compound, case, functional, remark, result
α-cristobalite SiO2(101) with 4.9 single silanols per nm², "band of the O-H stretch of OH bonded to Si (one mode per cell) at the reacting site after the step Si-O-H* + HfCl4 → Si-O-HfCl3* + HCl (earlier: SiCl4 binds at O-H and loses Cl as HCl, then H2O replaces the grafted group's Cl with OH, releasing HCl (three times)), 1.6 nm² cell", r2SCAN+rVV10, not checked against measurements; the product may have lower forms, infrared intensity per cell for polarization perpendicular to the surface 41 km/mol
β-Si3N4(0001) with 6.0 NH2/nm² and 6.0 NH/nm², "band of the rock of NH2 bonded to Hf and Si (mixed with the twist of NH2 bonded to Hf and Si; one mode per cell) at the reacting site before the step N-H* + N-HfCl3* → (N)2HfCl2* + HCl (earlier: HfCl4 binds at N-H and loses Cl as HCl), in-plane cell area of 1.5 nm²", PBEsol, "not checked against measurements; rough, from few k-points", IR band intensity per simulation cell (sum over both field directions parallel to the surface) 150 km/mol
Si(111) with each topmost Si atom capped by a single OH group, "band of the Hf-O stretch of O bonded to Hf and Si (mixed with the motion of the slab's own bonds; one mode per cell) at the reacting site after the step O-H* + HfCl4 → O-HfCl3* + HCl, in-plane cell area of 1.2 nm²", r2SCAN+rVV10, not checked against measurements; an idealized termination; the product may have lower forms, infrared intensity per cell for polarization perpendicular to the surface 2.6 km/mol